DFT results

Formula, Space group, Functional, Spin moment of Y [μB]
hcp Y, P63/mmc, rev-vdW-DF2, 0.00